Simulation summary

crystal  case  theory  remark  dissociation energy at 0 K [eV]
the gas-phase dissociation OsO2Cl → OsO2 + Cl  -  ωB97M-V//ωB97X-D3(BJ)  not checked against measurements  4.09
gas-phase dissociation MeOH → CH2OH + H  parent molecule: methanol  B2GP-PLYP-D3(BJ)//ωB97X-D3(BJ)  not checked against measurements  3.98
unimolecular decomposition of OsH4(g) to OsH3(g) and H(g)  -  B2GP-PLYP-D3(BJ)//ωB97X-D3(BJ)  not checked against measurements  2.91
gas-phase dissociation n-C5H12 → CH3CH2CHCH2CH3 + H  parent molecule: pentane  r²SCAN-D4//ωB97X-D3(BJ)  not checked against measurements  3.92